Simulation summary

Si dangling bond (Si₂O back-bonds) near the interface of SiO2 with Si0.75Ge0.25(001) strained to the Si lattice, 0.7 Å into the Si0.75Ge0.25 from interface 2, total charge +1, reaction: among the atoms of Si-H + H on an anion, a step that breaks O-H and forms H-H; HISS (remark: one path at one site in one model; a more direct path may be much lower; the H2 is bound to the site; the same calculation in HSE06 missed its lab check); energy of the transition structure minus the summed energies of a lone neutral dangling bond, a gas-phase H2 molecule and a hole at the Si0.75Ge0.25 VB maximum 0.06 eV
low quartz (silicon dioxide), nearest-neighbor C_O–C_Si pair, charge -1, spin 1/2, about C1 symmetry, nucleus: Si with 4 O at 1.65 to 1.75 Å and 1 C at 2.08 Å, 2.08 Å from the atom with the most spin; HSE06 (remark: this charge is never the stable one); Voronoi atomic spin population ρ -0.006 electrons; PAW-sphere s spin population of the atom -0.003 electrons; local p-channel spin population (PAW-sphere projection) -0.006 electrons
gas-phase dissociative electron attachment e⁻ + P(tBu)Cl2 → PCl2⁻ + tBu; PBE0-D3(BJ)//ωB97X-D3(BJ) (remark: not checked against measurements); thermochemical threshold at 0 K 1.10 eV
loss of one H atom from adsorbed CHCHCCHO to the Ru(10-15) surface, leaving CHCHCCO* and H*; optB88-vdW//rev-vdW-DF2 (remark: the same calculation in rev-vdW-DF2 missed its lab check); transition-state energy relative to the adsorbed reactant 0.82 eV
SiMe4 adsorbed on hydroxylated monoclinic HfO2(-111), with 2.3 terminal OH and 2.3 bridging OH per nm², coverage 0.76 per nm², intact; r2SCAN+rVV10; q_ads (Bader, net) 0.02 e; vacuum level shift ΔE_vac due to adsorption -0.30 eV
amorphous mixed oxide of indium, gallium and zinc in the atomic proportions 3:1:1, Ga atom (with a share of the trapped electrons; neighbours O at 1.85, 1.87 and 1.98 Å; nearest metal In at 2.67 Å; 4.91 Å from the defect) at an O vacancy holding one H (charge -1; as H on metal; the missing O was bonded to 3 In and 1 Ga; nearest metals Ga at 1.7 Å, In at 2.4 Å, In at 2.6 Å, In at 2.9 Å and In at 3.4 Å); r2SCAN (remark: not checked against measurements; a learned potential made the glass; it may ionize in a larger cell; metals trap two of the electrons, and in HSE06 such forms are almost never as stable as charge +1; includes a lasting rearrangement of the glass; without the cell's charged background, about 0.2 eV higher per unit of positive charge; with the core hole its sign may differ); initial-state Ga 1s binding energy relative to the average for gallium in the defect-free film -0.20 eV; initial-state Ga 1s core-level shift (CLS) from the same atom's binding energy in the pristine structure 0.00 eV
CoCl2(a) + Si(CH3)3(a) → CoCl(a) + SiCl(CH3)3(a) on a Co(0001) surface; optB88-vdW//rev-vdW-DF2 (remark: the same calculation in rev-vdW-DF2 missed its lab check; the saddle is only one stage's, and another may be higher; DFT didn't follow the whole path); energy barrier measured from the isolated adsorbed reactants 1.42 eV
InGaZnO4 with an amorphous structure, O atom (bonded to 1 Ga and 3 Zn; 2.39 Å from the defect) at interstitial H (charge +1; as a hydroxyl; nearest metals Zn at 2.3 Å, Zn at 2.3 Å, Zn at 2.5 Å, In at 2.6 Å and Ga at 2.9 Å); r2SCAN (remark: not checked against measurements; a learned potential made the glass; without the cell's charged background, about 0.2 eV higher per unit of positive charge; with the core hole its sign may differ); initial-state O 1s binding energy relative to the average for oxygen in the defect-free film -0.14 eV; initial-state O 1s core-level shift (CLS) from the same atom's binding energy in the pristine structure 0.12 eV
ferroelectric o-phase (Pca21) Hf0.5Zr0.5O2 (111) layer between two grounded Ru (0001) contacts, 6 cation planes thick, ordered alloy, hcp Ru strained to fit the film, abrupt single-domain model, polarization counted from cubic fluorite, with Si in place of all the outermost cations at its top interface, polarized toward the top interface; r2SCAN+rVV10 (remark: not checked against measurements; the film became distorted at an interface); mid-film out-of-plane polarization as a fraction of the bulk value 120 %
pseudomorphic Ni overlayer on Mo(100); r2SCAN+rVV10; film strain from lattice mismatch, own FCC (100) reference (+ = tensile, − = compressive) 28.3 %; misfit strain εm, bcc (100) reference at equal volume per atom (tensile positive) 14.3 %
amorphous In-Ga-O with In:Ga = 1:2, O atom (bonded to 3 Ga; 3.70 Å from the defect) at interstitial H (charge -1; as a hydroxyl; nearest metals Ga at 2.4 Å, In at 2.5 Å, In at 2.8 Å, Ga at 2.9 Å and Ga at 3.0 Å); r2SCAN (remark: not checked against measurements; a learned potential made the glass; it may ionize in a larger cell; metals trap two of the electrons, and in HSE06 such forms are almost never as stable as charge +1; without the cell's charged background, about 0.2 eV higher per unit of positive charge; with the core hole its sign may differ); initial-state O 1s binding energy relative to the average for oxygen in the defect-free film 0.54 eV; initial-state O 1s core-level shift (CLS) from the same atom's binding energy in the pristine structure 0.04 eV
atomic boron adsorbed on Al3Sc(111) exposing both Al and Sc atoms; r2SCAN+rVV10//rev-vdW-DF2 (remark: the same calculation in rev-vdW-DF2 missed its lab check; the surface itself rearranges; an adsorbed atom has sunk below the surface); E_f (vs. BH3(g), H2(g)) -0.30 eV
bare NiAl(110), surface Al atom (bonded to 6 Ni and 4 Al, and to O of the adsorbate; level with the adsorbate-free surface's top heavy atom; one of 2 alike) beside intact adsorbed OH, coverage 1.08 per nm²; r2SCAN+rVV10; shortest Al-Ni bond distance 2.45 Å; maximum Al–Ni bond length 2.60 Å; shortest Al-Al bond distance 2.83 Å; maximum Al–Al bond length 2.95 Å; length of the Al-O bond to the adsorbed species 1.94 Å
monoclinic P21/c ZrO2 with 3.12% cation-site Ca doping and 1.56% of O sites vacant for charge compensation, clamped to the polar phase's (001) plane at +3% biaxial strain, in its own lowest orientation, one quasi-random Zr31CaO63 cell; r2SCAN+rVV10 (remark: not checked against measurements); energy difference from the polar Pca2_1 film, E − E_film(Pca2_1) -91.1 meV per formula unit
acetic acid adsorbed on Si(100)-(2×1), with one OH and one H on each dimer, and every OH on the same side of the row, coverage 0.85 per nm², reacted: 1 of its O on 1 Si, 1 of its C on 1 Si, inserted into a surface bond, and in the surface 1 Si-Si bond opened; r2SCAN+rVV10 (remark: not checked against measurements; other products may be lower); E_ads for reactive adsorption from the gas phase (negative if exothermic) -1.00 eV
manganese incorporated on the aluminum sublattice at the Σ5 (310) symmetric tilt grain boundary about [001] in CsCl-type RuAl, 1.18 solute atoms per nm²; r2SCAN (remark: not checked against measurements; the functionals disagree on the sign); ΔE_seg, most stable site, referenced to the like site in bulk RuAl (negative for binding) -0.17 eV
gas-phase electron-impact dissociative ionization e + WO2H → WO2⁺ + H + 2e; B2GP-PLYP-D3(BJ)//ωB97X-D3(BJ) (remark: not checked against measurements); thermochemical threshold at 0 K 11.87 eV
gas-phase dissociative electron attachment e⁻ + B(tBu)Cl2 → B(tBu)Cl⁻ + Cl; B2GP-PLYP-D3(BJ)//ωB97X-D3(BJ) (remark: not checked against measurements); thermochemical threshold at 0 K 4.56 eV
wurtzite GaN co-doped with Mg (4.17% of cation sites) and Zr (4.17% of cation sites), stress-free, one quasi-random Ga44Mg2Zr2N48 cell; LDA (remark: the same calculation in r2SCAN+rVV10 missed its lab check); ε∞ (E ⊥ c) 5.77; out-of-plane optical dielectric constant (parallel to c) 5.96
diamond (carbon), H_i defect, charge -1, no free-carrier scattering, 1e20 defects/cm³; r2SCAN + T-matrix and Boltzmann transport (remark: this method missed its lab check on dopants that give free carriers); κ_lat at 300 K with defect-induced IFC changes alone (defect mass set to zero) 1080 W/(m K)
SnH2(AsH3) → SnH(AsH3) + H (gas phase); PBE0-D3(BJ)//ωB97X-D3(BJ) (remark: not checked against measurements); D_0 2.57 eV
two-atom system of uncharged Ne and Hf in free space, lowest electronic state found, relative to the separate atoms; scalar-relativistic ωB97M-V (remark: not checked against measurements); interaction potential at an internuclear distance of 0.25 Å 6891.1 eV; interaction potential at an internuclear distance of 0.3 Å 4442.8 eV; interaction potential at an internuclear distance of 0.35 Å 2942.6 eV; interaction potential at an internuclear distance of 0.4 Å 2023.3 eV; interaction potential at an internuclear distance of 0.45 Å 1438.5 eV; interaction potential at an internuclear distance of 0.5 Å 1046.2 eV
pristine (0001) facet of hexagonal-phase La2O3, surface O atom (bonded to 3 La, and to Mo of the adsorbate; 0.1 Å below the adsorbate-free surface's top heavy atom) beside the adsorbed product of the step MoO2Cl2 → MoO2Cl* + Cl*, coverage 0.83 per nm²; r2SCAN on r2SCAN+rVV10 geometries (remark: the product may have lower forms; a little less sure, as it converged slowly); O Bader charge (core-hole state, incl. hole charge) -0.84 e
Br-adsorbed Cu(111) (θ = 4.6 Br/nm², initially adsorbate-free surface), removal of one surface atom as Cu(g), 0.66 nm² cell; rev-vdW-DF2//r2SCAN+rVV10 (remark: not checked against measurements; an upper bound); E_removal (easiest site found, any ligands from the surface) 4.04 eV